DFT results

AuGa2 in Fm-3m, r2SCAN structure; LAK + Boltzmann transport with a constant mean free path (remark: the same calculation in r2SCAN missed its lab check); low-field Hall coefficient R_0 at T = 295 K: 2.05 ×10⁻¹⁰ m³/C
orthorhombic V₂B₃ in Cmcm, relaxed using the r2SCAN functional, c the shortest axis and b the longest; r2SCAN + Boltzmann transport with a constant mean free path (remark: this method missed its lab check; the mean Hall coefficient's sign depends on the scattering that is assumed); ordinary Hall coefficient for B ∥ a and ω_cτ ≪ 1 at 295 K (R_H < 0 for electrons): 0.191 ×10⁻¹⁰ m³/C; ordinary R_H at 295 K (H ∥ b, low-field limit, negative if electron-like): 0.729 ×10⁻¹⁰ m³/C; low-field ordinary Hall coefficient R_H at 295 K for B ∥ c: 1.49 ×10⁻¹⁰ m³/C; ordinary ⟨R_H⟩ (295 K, B → 0, orientation average): 0.803 ×10⁻¹⁰ m³/C
orthorhombic ReY₃B₇ in Cmcm, r2SCAN-optimized geometry with lattice parameters a < c < b; r2SCAN + Boltzmann transport with a constant relaxation time (remark: this method missed its lab check on Hall coefficients for a constant mean free path; the mean Hall coefficient's sign depends on the scattering that is assumed); ordinary Hall coefficient for B ∥ a and ω_cτ ≪ 1 at 295 K (R_H < 0 for electrons): -10.7 ×10⁻¹⁰ m³/C; ordinary R_H at 295 K (H ∥ b, low-field limit, negative if electron-like): -5.37 ×10⁻¹⁰ m³/C; low-field ordinary Hall coefficient R_H at 295 K for B ∥ c: 6.28 ×10⁻¹⁰ m³/C; ordinary ⟨R_H⟩ (295 K, B → 0, orientation average): -3.27 ×10⁻¹⁰ m³/C
monoclinic CuZr₂ in C2/m, structure optimized with r2SCAN, axes chosen so that a > c > b; HSE06 + Boltzmann transport with a constant mean free path (remark: the same calculation in r2SCAN missed its lab check; the mean Hall coefficient's sign depends on the scattering that is assumed); ordinary ⟨R_H⟩ (295 K, B → 0, orientation average): 0.079 ×10⁻¹⁰ m³/C
Hf2PbC in P63/mmc, r2SCAN structure; HSE06 + Boltzmann transport with a constant mean free path (remark: the same calculation in r2SCAN missed its lab check; so anisotropic that a polycrystal's value can lie far from the mean); ordinary Hall coefficient for B ∥ a and ω_cτ ≪ 1 at 295 K (R_H < 0 for electrons): -1.77 ×10⁻¹⁰ m³/C; low-field ordinary Hall coefficient R_H at 295 K for B ∥ c: -1.45 ×10⁻¹⁰ m³/C; ordinary ⟨R_H⟩ (295 K, B → 0, orientation average): -1.67 ×10⁻¹⁰ m³/C
tetragonal PdCoP in P4/nmm, r2SCAN-relaxed structure; r2SCAN with spin–orbit coupling + Boltzmann transport with a constant mean free path (remark: the same calculation in r2SCAN missed its lab check; the mean Hall coefficient's sign depends on the scattering that is assumed); ordinary Hall coefficient for B ∥ a and ω_cτ ≪ 1 at 295 K (R_H < 0 for electrons): -14.0 ×10⁻¹⁰ m³/C; low-field ordinary Hall coefficient R_H at 295 K for B ∥ c: -14.7 ×10⁻¹⁰ m³/C; ordinary ⟨R_H⟩ (295 K, B → 0, orientation average): -14.2 ×10⁻¹⁰ m³/C
tetragonal Sn₇Ir₅ in I4mm, r2SCAN-relaxed structure; r2SCAN with spin–orbit coupling + Boltzmann transport with a constant mean free path (remark: the same calculation in r2SCAN missed its lab check); ordinary Hall coefficient for B ∥ a and ω_cτ ≪ 1 at 295 K (R_H < 0 for electrons): 12.6 ×10⁻¹⁰ m³/C; low-field ordinary Hall coefficient R_H at 295 K for B ∥ c: 10.7 ×10⁻¹⁰ m³/C; ordinary ⟨R_H⟩ (295 K, B → 0, orientation average): 12.0 ×10⁻¹⁰ m³/C
Sr3Al2Si2 in Immm, r2SCAN structure, axes a < b < c; HSE06 + Boltzmann transport with a constant mean free path (remark: the same calculation in r2SCAN missed its lab check; a component's sign depends on the scattering that is assumed; so anisotropic that a polycrystal's value can lie far from the mean); ordinary Hall coefficient for B ∥ a and ω_cτ ≪ 1 at 295 K (R_H < 0 for electrons): -2.20 ×10⁻¹⁰ m³/C; ordinary R_H at 295 K (H ∥ b, low-field limit, negative if electron-like): 0.676 ×10⁻¹⁰ m³/C; low-field ordinary Hall coefficient R_H at 295 K for B ∥ c: 3.76 ×10⁻¹⁰ m³/C; ordinary ⟨R_H⟩ (295 K, B → 0, orientation average): 0.743 ×10⁻¹⁰ m³/C